Calculated properties

At the the study of a defect (r²SCAN+rVV10, against HSE06's band edges) level, the H interstitial (H_{i}) in ordered Ga0.375Al0.625Sb [P-4, no. 81] shows a ΔHf of the defect at EF = E_VBM + Eg/2 in its most favorable growth limit of 1.64 eV.
At the r²SCAN+U level, LiGd7Cu15TaO32 [P1, no. 1] shows a density ρ of 7.48 g/cc and a signed distance to the hull of all other phases (positive above) of 38 meV atom⁻¹.
At the DFT-r2SCAN level, the Zr2BN(10-12) surface [P63/mmc, no. 194] shows a γ_surf of 2.2 J/m^2.
At the DFT-r2SCAN level, ZrNbO4 (zirconium niobium oxide) [C2/m, no. 12] shows a theoretical VBM–CBM gap of 0.3 eV.
At the DFT-r2SCAN level, Yb2Ta4C5 [P-3m1] shows a magnetic moment per atom of 0.0 μB per atom.
At the DFT-r2SCAN level, sigma-W2Re3 shows a density ρ of 20.03 g/cc, a signed distance to the hull of all other phases (positive above) of 44 meV atom⁻¹, a cohesive energy (E_coh) of 7.68 eV per atom and a density of states at the Fermi level of 0.60 per eV per atom. When it is measured, the density is 20 g/cm³ (approximate).
At the r²SCAN+rVV10 level, LiY2AgTe4 (lithium yttrium silver telluride) [P3m1, no. 156] shows an atomic volume of 30 Å³/atom.
At the r²SCAN+U level, Rb5AgPu6Cl36 (rubidium silver plutonium chloride) [R3, no. 146] shows an atomic volume of 34 Å³/atom.
At the DFT-r2SCAN level, intermetallic CoPdPt [P3m1, no. 156] shows an atomic volume of 14 Å³/atom.
According to DFT-r2SCAN, Zr3In2C2 (zirconium indium carbide) [P-3m1, no. 164] has a heat of formation of -0.8 eV per atom.
At the DFT-r2SCAN level, the (100) face of Mg2Au3TaO6 (magnesium gold tantalum oxide) [C2/m, no. 12] shows a γ_surf of 0.9 J/m^2.
At the r²SCAN+rVV10 level, Sm3Cu3Sb4 (samarium copper antimonide) [I-43d, no. 220] shows a density ρ of 8.44 g/cc and a signed distance to the hull of all other phases (positive above) of -13 meV atom⁻¹.
At the DFT-HSE06 level, CuGaTe2 [Pna21] shows a theoretical VBM–CBM gap of 1.5 eV. In experiments on CuGaTe2 (chalcopyrite, I-42d), the band gap is 1.23 eV.
According to the study of doping limits (r²SCAN+rVV10, against HSE06's band edges), 2H-WSeS has a p-type Fermi level limit above Ev of -1.98 eV and an n-type doping limit below the conduction band minimum of -0.98 eV.
At the r²SCAN+U level, GeV2MoO10 [P-1, no. 2] shows a volumetric strain ΔV/V0 due to filling with Li of -7.0 %, an average Li intercalation voltage of 2.92 V, a decomposition energy after filling with lithium (negative if stable) of 64 meV atom⁻¹, a lithium atoms accommodated per host formula unit of 1 and a mean binding energy of lithium atoms in the host's interstices of 2.92 eV.
According to DFT-r2SCAN, Ho2ScRu2Si3 (holmium scandium ruthenium silicide) [Amm2, no. 38] has a heat of formation of -0.6 eV per atom.